Task: estimate the HSE06 on r2SCAN geometries result for an O atom (bonded to 1 In and 2 Ga; 1.99 Å from the defect) at an O vacancy (charge +2; the missing O was bonded to 2 In and 1 Ga; nearest metals Ga at 2.3 Å, In at 2.5 Å, Zn at 2.6 Å, In at 2.9 Å and Zn at 3.2 Å) in amorphous phase of InGaZnO4 (3 K/ps quench) (remark: such values missed their lab check; a learned potential made the glass; includes a lasting rearrangement of the glass).
Answer: C_Q(¹⁷O) 4.70 MHz

Q: What does LAK on r2SCAN geometries give for an O atom (bonded to 1 In and 2 Ga; 3.80 Å from the defect) at an O vacancy with one H 3.6 Å away (charge -1; as H on metal; the missing O was bonded to 1 In and 2 Ga; the metals nearest to the vacant site are In at 1.5 Å, Ga at 1.7 Å, In at 2.5 Å, Ga at 3.0 Å and Ga at 3.3 Å) in amorphous In-Ga oxide (In:Ga = 1:2) (remark: such values missed their lab check; a learned potential made the glass; metals trap two of the electrons, and in HSE06 such forms are almost never as stable as charge +1)?
A: The C_Q(¹⁷O) is 4.38 MHz.

Task: estimate the DFT (r2SCAN) result for an O atom (bonded to 2 In and 1 Ga; 2.99 Å from the defect) at an O vacancy holding one H (charge -1; as H on metal; the missing O was bonded to 3 In and 1 Zn; nearest metals In at 2.0 Å, Zn at 2.2 Å, In at 2.3 Å, In at 2.3 Å and Ga at 3.0 Å) in amorphous mixed oxide of indium, gallium and zinc in the atomic proportions 3:1:1 (remark: such values missed their lab check; a learned potential made the glass; it may ionize in a larger cell; metals trap two of the electrons, and in HSE06 such forms are almost never as stable as charge +1; includes a lasting rearrangement of the glass).
Answer: C_Q(¹⁷O) 5.40 MHz and quadrupolar asymmetry 0.82

Q: What does DFT (r2SCAN) give for an O atom (bonded to 2 Ga and 1 Zn; 2.98 Å from the defect) at an O vacancy holding two H (charge 0; as two H on metals; the missing O was bonded to 3 Ga; nearest metals Ga at 1.8 Å, Ga at 2.1 Å, Ga at 2.2 Å, Ga at 3.1 Å and Zn at 3.4 Å) in amorphous ternary oxide containing gallium and zinc in a mole ratio of 5 to 1 (remark: such values missed their lab check; a learned potential made the glass; the sign means little, as η is near 1)?
A: The C_Q(¹⁷O) is 5.02 MHz and the quadrupolar asymmetry is 0.93.

Task: estimate the LAK on r2SCAN geometries result for an O atom (bonded to 1 In and 3 Zn; 3.71 Å from the defect) at interstitial H (charge -1; as H on metal; nearest metals Zn at 1.7 Å, In at 2.0 Å, Zn at 2.7 Å, In at 2.8 Å and Zn at 2.9 Å) in amorphous ternary oxide containing indium and zinc in a mole ratio of 1 to 2 (remark: such values missed their lab check; a learned potential made the glass; usually not the lowest form at this charge; includes a lasting rearrangement of the glass).
Answer: C_Q(¹⁷O) 3.45 MHz

Task: estimate the LAK on r2SCAN geometries result for an O atom (bonded to 3 In and 1 Ga; 3.53 Å from the defect) at an O vacancy holding two H (charge +2; as one H on metal and a hydroxyl; the missing O was bonded to 1 In and 2 Ga; nearest metals Ga at 1.8 Å, Ga at 2.0 Å, In at 2.6 Å, In at 3.3 Å and In at 3.3 Å) in amorphous ternary oxide containing indium and gallium in a mole ratio of 2 to 1 (remark: such values missed their lab check; a learned potential made the glass; includes a lasting rearrangement of the glass).
Answer: C_Q(¹⁷O) -3.52 MHz

Q: What does HSE06 on r2SCAN geometries give for an O atom (bonded to 2 In and 2 Ga at 1.87 to 2.44 Å) in amorphous mixed oxide of indium, gallium and zinc in the atomic proportions 1:4:1 (defect-free quenched configuration #6) (remark: such values missed their lab check; a learned potential made the glass)?
A: The C_Q(¹⁷O) is 3.15 MHz.

Task: estimate the HSE06 on r2SCAN geometries result for an O atom (bonded to 1 In, 1 Ga and 1 Zn; 3.97 Å from the defect) at an O vacancy holding one H (charge +1; as H on metal; the missing O was bonded to 1 In, 1 Ga and 1 Zn; nearest metals Ga at 1.9 Å, Zn at 2.2 Å, Zn at 2.7 Å, In at 3.0 Å and Ga at 3.7 Å) in amorphous mixed oxide of indium, gallium and zinc in the atomic proportions 2:1:2 (remark: such values missed their lab check; a learned potential made the glass; the sign means little, as η is near 1).
Answer: C_Q(¹⁷O) -3.85 MHz

Task: estimate the DFT (r2SCAN) result for an O atom (bonded to 1 In, 1 Ga and 2 Zn at 1.90 to 2.18 Å) in amorphous In-Ga-Zn oxide (In:Ga:Zn = 3:2:1) (defect-free, quenched sample 7) (remark: such values missed their lab check; a learned potential made the glass).
Answer: C_Q(¹⁷O) 1.58 MHz and quadrupolar asymmetry 0.69

Q: What does HSE06 on r2SCAN geometries give for an O atom (bonded to 3 In and 1 Ga; 3.49 Å from the defect) at an O vacancy holding one H (charge -1; as H on metal; the missing O was bonded to 1 In and 2 Ga; nearest metals Ga at 1.7 Å, In at 1.9 Å, Ga at 2.1 Å, Ga at 3.1 Å and Ga at 3.6 Å) in amorphous ternary oxide containing indium and gallium in a mole ratio of 1 to 5 (remark: such values missed their lab check; a learned potential made the glass; metals trap two of the electrons, and in HSE06 such forms are almost never as stable as charge +1)?
A: The C_Q(¹⁷O) is 2.44 MHz.

Task: estimate the HSE06 on r2SCAN geometries result for an O atom (bonded to 2 In and 2 Zn at 1.95 to 2.44 Å) in amorphous ternary oxide containing indium and zinc in a mole ratio of 2 to 1 (defect-free quenched configuration #8) (remark: such values missed their lab check; a learned potential made the glass).
Answer: C_Q(¹⁷O) 2.08 MHz

Task: estimate the HSE06 on r2SCAN geometries result for an O atom (bonded to 4 Zn; 3.50 Å from the defect) at an O vacancy (charge 0; the missing O was bonded to 4 Zn; nearest metals Zn at 1.7 Å, Zn at 1.7 Å, Zn at 1.8 Å, Zn at 2.4 Å and Zn at 3.2 Å) in amorphous ternary oxide containing indium and zinc in a mole ratio of 1 to 5 (remark: such values missed their lab check; a learned potential made the glass).
Answer: C_Q(¹⁷O) -2.17 MHz